Calculated properties

InP (indium phosphide), tin substitutional on indium adjacent to a hydrogen interstitial, lowest formation energy configuration for each q by DD-r²SCAN (remark: the pair may not be bound) → charge-state transition level (2+/0) referenced to the VBM 0.74 eV, rate of change with pressure of ET − EV for the (+2/0) level -24 meV/GPa, pressure coefficient of the (+2/0) transition level relative to the conduction band, as depth below the CBM 111 meV/GPa
indium zinc oxide (amorphous, 1 In per 3 Zn), O atom (bonded to 1 In and 3 Zn; 3.73 Å from the defect) at an O vacancy with one H 2.5 Å away (charge -1; as H on metal; the missing O was bonded to 1 In and 3 Zn; the metals nearest to the vacant site are Zn at 1.5 Å, Zn at 1.7 Å, In at 2.1 Å, Zn at 2.1 Å and Zn at 3.1 Å) by r2SCAN (remark: not checked against measurements; a learned potential made the glass; it may ionize in a larger cell; metals trap two of the electrons, and in HSE06 such forms are almost never as stable as charge +1; without the cell's charged background, about 0.2 eV higher per unit of positive charge; with the core hole its sign may differ) → O 1s XPS binding energy shift (initial-state approximation) referenced to the mean of all O sites in the defect-free film 0.10 eV, ΔEB(O 1s, initial state) with respect to the same site in the defect-free cell -0.02 eV